DFT results

O impurity at the Σ5 (210)[001] symmetric tilt grain boundary in face-centered cubic Al, one segregated atom for every 0.89 nm² of boundary
functional: r²SCAN
remark: this method missed its lab check
E_seg,min (from a bulk Al interstitial site, negative if bound): -0.23 eV